formula, space group, case, method, remark, electron affinity [eV]
KBH4, P42/nmc, "(001) surface, 16.3 Å film", HSE06, -, 0.63
(100)-oriented tetragonal ordered CdSe₀.₅Te₀.₅ surface, No. 129, 8.3 Å thick, PBEsol, -, 3.87
(110)-oriented orthorhombic CsKAgSb surface, No. 40, 12.8 Å thick, r2SCAN, -, 2.64
(112̄0)-oriented rhombohedral SrPuO₄ surface, No. 166, 7.8 Å thick, HSE06, doubtful, 3.91